DFT results

crystal  symmetry  system  functional  remark  result
coincidence interface of Ir(111) with N-terminated TiN(111)  -  16:13 coincidence cell, rotation angle 13.9°, TiN strained by 0.8% and 0.8%  r2SCAN  not checked against measurements; an idealized interface  W_sep for cleavage within the Ir, interfacial Ir layer left on the interface 4.74 J/m²
the reaction HCOOH* → HCO* + OH* on Mo(110) precovered with 7.1 F per nm²  -  1.12 nm² cell  harmonic transition-state theory on RPBE//rev-vdW-DF2  the barrier may be too high, as the path starts above the reactants' lowest state; the layer rearranges into a higher form than its reference, and a lower one may exist; any barrier to entering the layer is left out  log10 of the reactive uptake coefficient at 300 °C, excluding site blocking by the layer -8.2
fluorinated monoclinic HfO2(-111), with 18.3 F per nm²  -  reaction Hf(C2H5)* + F* + C2H6(g) → Hf(C2H5)2* + HF(g) at a top Hf atom (originally bonded to already come out onto the surface, 6.3 Å from its site, and has 6 F), in a rebuilt form of the surface, 1.31 nm² cell  rev-vdW-DF2//r2SCAN+rVV10  not checked against measurements; the surface has many rebuilt forms, and lower ones may exist; the surface is metastable, as it has a lower form  reaction energy of ligand uptake 2.45 eV
SrNi5P3  Cmcm  r²SCAN meta-GGA geometry, axes labelled b, c, a from longest to shortest  r2SCAN + Boltzmann transport with a constant mean free path  this method missed its lab check; the bands' parts of the mean Hall coefficient nearly cancel, so unequal scattering could change even its sign  effective carrier density derived from the magnitude of the averaged Hall coefficient at 295 K 7.51 ×10²² cm⁻³; 295 K Hall mobility per nm of MFP 0.395 cm² V⁻¹ s⁻¹
rutile SnO2  P42/mnm  Ni on Sn's site, neutral  HSE06  -  nickel–oxygen distance for the 4 closest oxygen neighbors 1.92 Å; Ni–O bond-stretching stiffness for each of the 4 O atoms closest to Ni 4.9 eV/Å²; interatomic distance r between Ni and its 5th–6th closest O atoms 1.93 Å; Ni–O stretching force constant for the 5th to 6th nearest O atoms 3.7 eV/Å²
the reaction (Cp)* → cyclo[CCHCHCHCH]* + H* on Hf/N-terminated HfN(100)  -  -  harmonic transition-state theory on rev-vdW-DF2  this method missed its lab check on barriers; the program warned about an electronic state  log10 of the rate constant of the forward reaction in s⁻¹ at 200 °C -3.6; log10 of the rate constant of the forward reaction in s⁻¹ at 300 °C -0.8; log10 of the rate constant of the forward reaction in s⁻¹ at 400 °C 1.1; log₁₀(k_−1/s⁻¹), reverse step, per site with θ = 1 for each reacting adsorbate, T = 300 °C 1.6
gaseous [TaF5]2  -  name: tantalum pentafluoride dimer  ωB97M-V//ωB97X-D3(BJ)  -  F 2p AO contribution to the ionized MO (vertical ionization) 98 %; RMS radius of the vertically ionized orbital 2.1 Å
CH2NH2* dissociation to CHNH2* + H* at the (111) surface of nickel  -  -  optB88-vdW//rev-vdW-DF2  the same calculation in rev-vdW-DF2 missed its lab check  energy barrier for the surface reaction from the adsorbed initial state 0.69 eV
the second intermediate in the aqueous cleavage of the Si-O bond of Si(OSiH3)2F-OSiH3 (a cluster model of SiO2) by water (helped by F⁻)  -  3 further explicit waters, etchant at 1 mol/L, associative path; at this point: adduct  B3LYP-D4/C-PCM  -  Si–O distance to the leaving group 1.684 Å
the gas-phase dissociative ionization e⁻ + Ru(C6H6) → Ru⁺ + C6H6 + 2 e⁻  -  -  B2GP-PLYP-D3(BJ)//ωB97X-D3(BJ)  not checked against measurements; an atom's spin-orbit lowering may be too small  thermodynamic energy threshold E_thr at 0 K 9.24 eV
Si(100)-(2×1) with the dangling bond of every dimer atom saturated by one H  -  surface Si atom (bonded to H and 2 Si, and to Cl of the adsorbate; 0.1 Å above the adsorbate-free surface's top heavy atom) beside reacted ClF3 (split into Cl (on Si) and 3 × F (on Si)), adsorbed at a surface density of 0.85 × 10¹⁴ per cm²  HSE06 ΔSCF on r2SCAN+rVV10 geometries  other products may be lower  Si 2p3/2 XPS peak position on a binding-energy scale zeroed at the adsorbate-free surface's vacuum level and calibrated with one measured line 105.01 eV; ΔBE(Si 2p3/2) vs. the substrate peak 1.10 eV
clean Cu(111)  -  Cl atom (bonded to B, and to Cu of the surface; one of 3 alike) of intact adsorbed BCl3, adsorbed at a surface density of 1.14 × 10¹⁴ per cm²  PBEsol ΔSCF on r2SCAN+rVV10 geometries  not checked against measurements  chemical shift of the chlorine 2p3/2 binding energy relative to chlorine bonded to boron in BCl3 vapour, corrected by adding the work function of the adsorbate-free surface -2.78 eV
Sn(NMe2)4 adsorbed on β-Si3N4(0001) with 6.0 NH2 and 6.0 NH per nm²  -  associative (non-dissociative) adsorption at 0.67 nm⁻²  r2SCAN+rVV10  -  closest H···N hydrogen-bonding contact, surface N-H as donor 2.15 Å; largest change in tin-nitrogen bond length on adsorption 0.018 Å; largest change in carbon-hydrogen bond length on adsorption 0.011 Å
gaseous Ta2I10  -  from the crystal with space group P-1, 1 formula unit per primitive cell, hypothetical packing copied from the Nb analogue  rev-vdW-DF2  -  net dipole moment 0.00 D; smallest harmonic vibrational wavenumber ν̃_min 22 cm⁻¹; mean r(Ta–I) 2.766 Å
amorphous In-Ga-Zn oxide (In:Ga:Zn = 1:3:6)  -  O atom (bonded to 1 Ga and 2 Zn; 2.89 Å from the defect) at an O vacancy holding one H (charge -1; as H on metal; the missing O was bonded to 1 In and 2 Zn; nearest metals Zn at 1.8 Å, In at 2.1 Å, Zn at 2.8 Å, Zn at 2.8 Å and Zn at 3.0 Å)  r2SCAN  not checked against measurements; a learned potential made the glass; it may ionize in a larger cell; metals trap two of the electrons, and in HSE06 such forms are almost never as stable as charge +1; without the cell's charged background, about 0.2 eV higher per unit of positive charge; with the core hole its sign may differ  initial-state oxygen 1s core-electron binding energy minus its mean value in the film without defects 0.05 eV; initial-state O 1s core-level shift (CLS) from the same atom's binding energy in the pristine structure -0.10 eV
isolated system of one neutral boron atom and one neutral copper atom  -  lowest state found, referenced to the free atoms  scalar-relativistic Hartree-Fock  not checked against measurements  interatomic potential energy U(r) at r = 0.35 Å 815.1 eV; interatomic potential energy U(r) at r = 0.4 Å 586.1 eV; interatomic potential energy U(r) at r = 0.45 Å 429.7 eV; interatomic potential energy U(r) at r = 0.5 Å 316.4 eV; interatomic potential energy U(r) at r = 0.6 Å 170.8 eV; interatomic potential energy U(r) at r = 0.7 Å 93.42 eV
O2_i molecule in a-In-Ga-Zn-O at an In:Ga:Zn atomic ratio of 5:1:6  -  at a site beside a void where it rests at charge 0 as a triplet O2 molecule, with O bonded to Zn at 2.41 Å, and O bonded to Zn at 2.44 Å, Zn at 2.47 Å  HSE06  a learned potential made the glass; not checked against measurements, and a related check on crystals missed; one site in one model  effective U parameter (correlation energy) 0.57 eV
Zr(NMe2)4 adsorbed on α-cristobalite SiO2(101) with 4.9 single silanols per nm²  -  coverage 0.61 per nm², reacted: ZrC8H26N4 (with H2 from the surface, on O)  HSE06-D3//r2SCAN+rVV10  the same calculation in r2SCAN+rVV10 missed its lab check; other products may be lower  E_ads for reactive adsorption from the gas phase (negative if exothermic) -2.75 eV
the gas-phase reaction GeCl2(OH)2 → GeCl2(OH) + OH  -  -  a collision-limit estimate on r2SCAN-D4//PBE0-D3(BJ)  not checked against measurements  log₁₀ of the upper-bound high-pressure-limit rate coefficient in s⁻¹ at 200 °C -25.4; log₁₀ of the upper-bound high-pressure-limit rate coefficient in s⁻¹ at 300 °C -17.8; log₁₀ of the upper-bound high-pressure-limit rate coefficient in s⁻¹ at 400 °C -12.4
a-InGaZnO4 (low density, 4.75 g/cc)  -  H atom (neighbours Ga at 1.62 Å (which has 3 O), In at 2.19 Å (3 O); nearest O at 2.70 and 2.83 Å) at an O vacancy holding one H (charge 0; as H on metal; the missing O was bonded to 1 In, 1 Ga and 1 Zn; nearest metals In at 1.8 Å, Zn at 2.0 Å, Ga at 2.3 Å, In at 3.7 Å and Zn at 4.1 Å)  LAK on r2SCAN geometries  a learned potential made the glass; this form is never the stable one in HSE06  atomic s spin population ρs in the PAW sphere 0.025 electrons
the gas-phase reaction V(NEtMe)4 → V(NHMe)(NEtMe)3 + C2H4  -  -  transition-state theory on ωB97M-V//PBE0-D3(BJ)  not checked against measurements  lg(k∞/s⁻¹) at T = 200 °C -17.3; lg(k∞/s⁻¹) at T = 300 °C -12.0; lg(k∞/s⁻¹) at T = 400 °C -8.2
gas-phase ion-pair dissociation e⁻ + CF3O → COF2⁺ + F⁻ + e⁻  -  parent molecule: trifluoromethoxy radical  r2SCAN-D4//ωB97X-D3(BJ)  not checked against measurements  thermodynamic energy threshold E_thr at 0 K 10.57 eV
slab model of the monoclinic HfO2 (-111) surface (P21/c, free-standing, 8 cation layers)  -  each surface carrying 4 added H2O per 44 Å²  r2SCAN+rVV10  not checked against measurements; some molecules are loosely bound and turn easily; sensitive to the arrangement of H; the k-mesh can miss a band edge  IP (average of both sides) 5.49 eV; electron affinity E_vac − EC (avg. of both sides) 0.89 eV; calculated band gap (counting any surface states) 4.6 eV
wz-Al0.67Sc0.33N with a cation-site Y concentration of 16.7%  -  (0001) film, in-plane biaxial strain +3%, a single quasi-random Al24Sc16Y8N48 configuration  PBEsol  not checked against measurements  piezoelectrically stiffened longitudinal sound velocity along the c axis 6.36 km s⁻¹
CH3CH2CH2CH3 on Ru(0001)  -  -  rev-vdW-DF2  this method missed its lab check  chemisorption or physisorption energy (negative if bound) -0.53 eV; formation energy relative to CH4(g) and H2(g) 1.43 eV
one Sc atom on defect-free freestanding single-layer 1H-MoSe2  -  -  rev-vdW-DF2 on r2SCAN+rVV10 geometries  the same calculation in r2SCAN+rVV10 missed its lab check  transition-state energy relative to the isolated atom, for passage through the sheet -0.72 eV
m-phase HfO2(001) contacted on both sides by TaC(001)  -  O atom (bonded to 2 Hf at 2.03 to 2.04 Å and 1 Ta at 2.14 Å; 2.1 Å into the monoclinic HfO2(001) from the electrode's outer plane) in a stack  PBEsol ΔSCF on r2SCAN geometries  atoms' shifts narrowly missed their lab check; one small model of the interface; the shift's zero is unsure by a few tenths of an eV  ΔEB(O 1s) relative to the m-HfO2(001) average taken 3–5.5 Å from the metal electrode -0.66 eV; oxygen 1s chemical shift excluding final-state screening, referred to the average photoemission line in monoclinic-phase HfO2(001) between 3 and 5.5 Å from the metal -0.38 eV; final-state relaxation contribution to the O 1s XPS chemical shift from the average peak position 3 to 5.5 Å away from the metal in monoclinic HfO2(001) -0.28 eV
gas-phase reaction Cu(iPr-amd) → Cu(CH3) + CH3CH(CH3)NC(CH3)NCHCH3  -  iPr-amd: N,N'-diisopropylacetamidinate  ωB97M-V//PBE0-D3(BJ)  this method missed its lab check on main-group barriers; the saddle lies below the separated products  ΔH‡ at 298 K for one step 102.5 kJ/mol
SiH3Cl on W(110)  -  -  rev-vdW-DF2  some starts fell apart, so it may be short-lived  minimum bond length from adsorbed-species silicon to surface tungsten 2.51 Å; minimum bond length from adsorbed-species hydrogen to surface tungsten 1.82 Å; longest Si-H bond length in the adsorbate 1.75 Å; intramolecular Si–Cl bond length of the adsorbed species 2.06 Å
dissociative ionization of gas-phase POBr3 by electron impact to give POBr2⁺ + Br + 2e⁻  -  -  B2GP-PLYP-D3(BJ)//ωB97X-D3(BJ)  not checked against measurements  thermodynamic energy threshold E_thr at 0 K 11.37 eV
gas-phase reaction SeH(NHtBu) → Se + tBuNH2  -  -  PBE0-D3(BJ)  not checked against measurements  ΔH_298K for the reaction 123.5 kJ/mol; ΔS of reaction at T = 298 K and p = 1 bar 125 J/(mol K)
the reaction CCHCH2CHCCCH2CO* → CH2CCCHCH2CHC* + CO* on Ir(111)  -  -  harmonic transition-state theory on RPBE//rev-vdW-DF2  -  log10 of the rate constant of the forward reaction in s⁻¹ at 200 °C 6.0; log10 of the rate constant of the forward reaction in s⁻¹ at 300 °C 7.4; log10 of the rate constant of the forward reaction in s⁻¹ at 400 °C 8.3; log₁₀(k_−1/s⁻¹), reverse step, per site with θ = 1 for each reacting adsorbate, T = 300 °C 1.0